First-principles data

Sodium on the gallium site (Na_Ga) in GaN (charge -1, spin 1/2, about Cs symmetry, nucleus: Ga with 4 N at 1.93 to 1.95 Å, 1.95 Å from the atom with the most spin) was studied in DFT-HSE06, where its ⁶⁹Ga quadrupolar coupling constant CQ equals 17.2 MHz, its asymmetry parameter of the electric-field-gradient (EFG) tensor equals 0.31, its spin density integrated over the atom's Voronoi cell equals -0.005 electrons, its PAW-sphere s spin population of the atom equals -0.005 electrons, its spin-up minus spin-down p occupation in the atom's PAW sphere equals -0.012 electrons and its d contribution to the site's PAW-sphere spin magnetisation equals 0.010 electrons.